{"compound": "thermal ALD of Ni on Ni(111) using Ni(CH2CHCH2)Cp followed by H2O2", "system": "doses: 10 Pa for 2 s then 100 Pa for 10 s, with 5 s purges", "method": "a mean-field microkinetic model on rev-vdW-DF2 (worse than guessing on published processes)", "remark": "this model missed its lab check; may miss an oxide, with no Hubbard U; the model has no sink for the precursor's carbon, so any that stays limits growth; no sign that the precursor is stable; rests on which adsorbates are assumed to crowd each other; the precursor may go on decomposing, so the real window may end far lower; the film may be impure", "upper edge of the ALD window within the scanned range of 50 to 400 °C [°C]": 400}
{"compound": "thermal ALD of Pt on Pt(111) from Pt(CH3)2(CO)2, then O3", "system": "doses: 10 Pa for 2 s then 100 Pa for 10 s, with 5 s purges", "method": "a mean-field microkinetic model on r2SCAN+rVV10//rev-vdW-DF2 (worse than guessing on published processes)", "remark": "this model missed its lab check; the model has no sink for the precursor's carbon, so any that stays limits growth; no sign that the precursor is stable; saturation is unsure, as dense layers rebuild the surface", "upper edge of the ALD window within the scanned range of 50 to 400 °C [°C]": 400}
{"compound": "Ru deposition on an Ru(10-15) substrate by thermal ALD with sequential exposures to Ru(2,3-dimethyl-1,3-butadiene)(CO)3 and O2", "system": "doses: 10 Pa for 2 s then 100 Pa for 10 s, with 5 s purges, dmbd: 2,3-dimethylbutadiene", "method": "a mean-field microkinetic model on rev-vdW-DF2 (worse than guessing on published processes)", "remark": "this model missed its lab check; every site acts as a step edge in the model; the precursor already loosens a ligand as it lands; the model has no sink for the precursor's carbon, so any that stays limits growth; no sign that the precursor is stable; saturation is unsure, as dense layers rebuild the surface; rests on which adsorbates are assumed to crowd each other; the precursor may go on decomposing, so the real window may end far lower; the film may be impure; the window has gaps", "upper edge of the ALD window within the scanned range of 50 to 400 °C [°C]": 400}
{"compound": "plasma-free ALD of Rh onto Rh(111) from (η5-MeC5H4)Rh(η4-1,3-C6H8) and O3, dosed in that order", "system": "doses: 10 Pa for 2 s then 100 Pa for 10 s, with 5 s purges, chd: 1,3-cyclohexadiene", "method": "a mean-field microkinetic model on rev-vdW-DF2 (worse than guessing on published processes)", "remark": "this model missed its lab check; the model has no sink for the precursor's carbon, so any that stays limits growth; no sign that the precursor is stable; rests on which adsorbates are assumed to crowd each other; the precursor may go on decomposing, so the real window may end far lower; the film may be impure", "upper edge of the ALD window within the scanned range of 50 to 400 °C [°C]": 400}
{"compound": "thermal ALD of Co on Co(0001) cycling Co(Me-amd)2 (step 1), O2 (step 2) and CH3OH (step 3)", "system": "doses: 10 Pa for 2 s then 100 Pa for 10 s then 100 Pa for 10 s, with 5 s purges, Me-amd: N,N'-dimethylacetamidinate", "method": "a mean-field microkinetic model on rev-vdW-DF2 (worse than guessing on published processes)", "remark": "this model missed its lab check; may miss an oxide, with no Hubbard U; the model has no sink for the precursor's carbon, so any that stays limits growth; no sign that the precursor is stable; saturation is unsure, as dense layers rebuild the surface; rests on which adsorbates are assumed to crowd each other; the precursor may go on decomposing, so the real window may end far lower; the film may be impure", "upper edge of the ALD window within the scanned range of 50 to 400 °C [°C]": 400}
{"compound": "Ir-on-Ir(211) thermal ALD with Ir(C2H4)2(acac) dosed first, O2 second and H2 third", "system": "doses: 10 Pa for 2 s then 100 Pa for 10 s then 100 Pa for 10 s, with 5 s purges, acac: acetylacetonate", "method": "a mean-field microkinetic model on optB88-vdW//rev-vdW-DF2 (worse than guessing on published processes)", "remark": "this model missed its lab check; every site acts as a step edge in the model; the model has no sink for the precursor's carbon, so any that stays limits growth; no sign that the precursor is stable; near this end, the outcome rests on a by-product's vapour pressure, which is very unsure; near this end, etching may be this functional's error", "upper edge of the ALD window within the scanned range of 50 to 400 °C [°C]": 375}